Simulation summary

Q: What does r2SCAN give for ordered BeZn0.5Hg0.5S2 (space group No. 6)?
A: The directionally averaged hole effective mass (harmonic mean) is 0.899 mₑ, the Voigt–Reuss–Hill shear modulus is 39.94 GPa, the aggregate Young's modulus Y (VRH) is 102.8 GPa, the ω_max(Γ) of the simulation cell is 578.1 cm-1, the excess enthalpy over a mechanical mixture of Pmn21 BeZnS2 and Pmn21 BeHgS2 is 9.360 meV atom⁻¹ and the Poisson's ratio (Voigt–Reuss–Hill average) is 0.286.